Computed values

alpha-PbO (space group P4/nmm)
functional: SevenNet-l3i5 (machine-learned potential)
remark: doubtful: it includes the strain energy of another functional's geometry
relative energy vs. the Pbcm polymorph: -15.19 meV/atom

NaSH (space group R3m)
functional: PBE+D3(BJ)
relative energy vs. the Pbcm polymorph: -2.48 meV/atom

tungsten(VI) oxide (space group Pm-3m, no. 221)
functional: r²SCAN
remark: doubtful: it includes the strain energy of another functional's geometry
relative energy vs. the Pbcm polymorph: 44.28 meV/atom